Simulation summary

Compound	Symmetry	System	Theory	Remark	Highest stable charge state [e]
ordered AlSb0.75As0.25	P-43m	H_Sb defect, ordered alloy	DD-RSH-CAM	a further charge may be stable	2